First-principles data

methylated amorphous SiO$_2$ with 2.8 Si-CH$_3$/nm² and 1.4 OH/nm² (model of SiOCH), pentakis(dimethylamido)tantalum adsorbed on a full inhibitor layer of (dimethylamino)trimethylsilane (bound by SiMe3(NMe2) + H* → SiC3H9* + C2H7N; 0.7 per nm²), 1.45 nm² cell, gas at 10 Pa by transition-state theory on ωB97M-V//r²SCAN+rVV10 (remark: not checked against measurements; one patch of a glass that a learned potential made; the slab may have a lower form; with estimated vibrations) => common logarithm of the fraction of sites occupied by the intact molecule at equilibrium at 250 °C, disregarding reactions -7.7
β-Si$_3$N$_4$(0001) with mixed OH/NH termination (6.0 and 6.0 groups per nm², respectively), bis(cyclopentadienyl)dihydridomolybdenum adsorbed, 1.50 nm² cell, gas at 10 Pa by transition-state theory on rev-vdW-DF2//r²SCAN+rVV10 (remark: not checked against measurements; the slab has a lower form) => common logarithm of the fraction of sites occupied by the intact molecule at equilibrium at 250 °C, disregarding reactions -7.2
bare W(110), (diisopropylamino)silane adsorbed on a full inhibitor layer of (dimethylamino)trimethylsilane (bound by SiMe3(NMe2) → SiC5H14N* + ½ H2; 2.0 per nm²), 1.48 nm² cell, gas at 10 Pa by transition-state theory on optB88-vdW//r²SCAN+rVV10 (remark: not checked against measurements; the inhibitors move aside, over an unknown barrier; with estimated vibrations) => common logarithm of the fraction of sites occupied by the intact molecule at equilibrium at 250 °C, disregarding reactions -4.9
bare Ru(0001) surface, tetrakis(ethylmethylamido)hafnium adsorbed on a full inhibitor layer of pyridine (bound by pyridine → pyridine*; 2.5 per nm²), 1.57 nm² cell, gas at 10 Pa by transition-state theory on optB88-vdW//r²SCAN+rVV10 (remark: not checked against measurements; the inhibitors move aside, over an unknown barrier; with estimated vibrations) => common logarithm of the fraction of sites occupied by the intact molecule at equilibrium at 250 °C, disregarding reactions -10.3